{"compound": "barium lanthanum lutetium oxide (Ba3La3LuO9)", "space_group": "#146", "method": "SCAN+rVV10", "remark": "doubtful: it includes the strain energy of another functional's geometry", "ΔEf [eV per atom]": -3.44}
{"compound": "Ti3S2Se2Te2", "space_group": "P3m1", "method": "r2SCAN+D3(BJ)", "ΔEf [eV per atom]": -1.04}
{"compound": "intermetallic Ag9InSn2", "space_group": "#187", "method": "r²SCAN", "remark": "doubtful: it includes the strain energy of another functional's geometry", "ΔEf [eV per atom]": 0.10}
{"compound": "intermetallic Sc5RuAu4", "space_group": "#123", "method": "PET-OMat-S (machine-learned potential)", "ΔEf [eV per atom]": -0.79}